HSE06+D3 gives Ga2 Hg1 Se2 (No. 164) a calculated band gap of 0.23 eV.